With HSE06, we obtain for the (Ti_Si + Sc_Si) complex in 4H-SiC (4H polytype, charge 0, spin 1/2, on the quasi-cubic site of Si and the quasi-cubic site of Si, about C1 symmetry, nucleus: C with 4 Si at 1.87 to 1.90 Å, 2.8 Å from the atom with the most spin, the lower in isotropic coupling's size of 2 such) an A(¹³C) principal value (smallest in magnitude) of 8.00 MHz, a ¹³C hyperfine principal value A2 (intermediate in magnitude) of 8.17 MHz, a ¹³C hyperfine principal value Azz (largest in magnitude) of 29.9 MHz and a core-polarization contribution to the ¹³C isotropic hyperfine coupling constant of -7.77 MHz.
With HSE06, we obtain for the (S_C + B_C) complex in C (#227) (charge 0, spin 1/2, about Cs symmetry, nucleus: C with 4 C at 1.53 to 1.56 Å, 2.47 Å from the atom with the most spin, mean of 2 alike) an A(¹³C) principal value (smallest in magnitude) of 40.9 MHz, a ¹³C hyperfine principal value A2 (intermediate in magnitude) of 41.7 MHz, a ¹³C hyperfine principal value Azz (largest in magnitude) of 44.2 MHz and a core-polarization contribution to the ¹³C isotropic hyperfine coupling constant of 1.01 MHz.